Simulation summary

crystal & system & method & remark & result \\
\hline
gaseous TiCl(NH3) & name: amminechlorotitanium & ωB97M-V//ωB97X-D3(BJ) & a ground state's spin is unsure & change in the cation's energy on relaxing from the neutral's geometry -0.27 eV \\
gaseous SiFClBr & name: bromochlorofluorosilyl radical & ωB97M-V//ωB97X-D3(BJ) & - & change in the cation's energy on relaxing from the neutral's geometry -1.31 eV; change in the anion's energy on relaxing from the neutral's geometry -0.99 eV \\
gaseous Co(CO)(NO)(OH2) & name: aqua(carbonyl)(nitrosyl)cobalt & ωB97M-V//ωB97X-D3(BJ) & spin-contaminated & change in the cation's energy on relaxing from the neutral's geometry -0.34 eV; change in the anion's energy on relaxing from the neutral's geometry (the anion is in loosely held pieces) -0.89 eV \\
gaseous ZrCl & name: zirconium monochloride & ωB97M-V//ωB97X-D3(BJ) & a ground state's spin is unsure & change in the cation's energy on relaxing from the neutral's geometry -0.12 eV; change in the anion's energy on relaxing from the neutral's geometry -0.04 eV \\
gaseous CF2BrCF2Br & name: 1,2-dibromotetrafluoroethane & ωB97M-V//ωB97X-D3(BJ) & - & change in the cation's energy on relaxing from the neutral's geometry -0.95 eV \\
gaseous Nb(SH) & name: (sulfanyl)niobium & ωB97M-V//ωB97X-D3(BJ) & - & change in the cation's energy on relaxing from the neutral's geometry -0.02 eV \\
gaseous TiCl3(OAc) & name: (acetato)trichlorotitanium & ωB97M-V//ωB97X-D3(BJ) & - & change in the cation's energy on relaxing from the neutral's geometry -0.94 eV; change in the anion's energy on relaxing from the neutral's geometry -0.55 eV \\
gaseous Te2 & name: ditellurium & ωB97M-V//ωB97X-D3(BJ) & spin-contaminated & change in the cation's energy on relaxing from the neutral's geometry 0.01 eV \\
gaseous TeMeBr & name: bromo(methyl)tellurium & ωB97M-V//ωB97X-D3(BJ) & - & change in the cation's energy on relaxing from the neutral's geometry -0.05 eV; change in the anion's energy on relaxing from the neutral's geometry -1.06 eV \\
gaseous SbI2 & name: antimony diiodide & ωB97M-V//ωB97X-D3(BJ) & - & change in the cation's energy on relaxing from the neutral's geometry -0.02 eV \\
gaseous Co(OMe) & name: methoxocobalt & ωB97M-V//ωB97X-D3(BJ) & a ground state's spin is unsure; spin-contaminated; not a one-electron transition, so may not be a spectrum's first strong band & change in the cation's energy on relaxing from the neutral's geometry -0.12 eV \\
gaseous MnMe(CO)3 & name: tricarbonyl(methyl)manganese & ωB97M-V//ωB97X-D3(BJ) & a ground state's spin is unsure & change in the cation's energy on relaxing from the neutral's geometry -1.79 eV; change in the anion's energy on relaxing from the neutral's geometry -0.32 eV \\